Compound; Symmetry; Functional; Width of the clear window above the lowest plasmon [eV]; Width of the hyperbolic range of photon energy [eV]; Chroma C*; Lightness L*; Redness a*; Yellowness b*
Rb2C6H; P-3m1; r2SCAN+rVV10; 1.06; 0.72; 84; 71; 5; 84
BeAs; F-43m; r2SCAN+rVV10; 1.51; 0.00; 7; 95; -1; 7